When Cr₂Te₂BrCl [No. 25] (temperature: 300 K) is calculated with r2SCAN+rVV10, the frequency below which heat is carried (50%) is 48 cm-1 and the frequency below which heat is carried (90%) is 101 cm-1.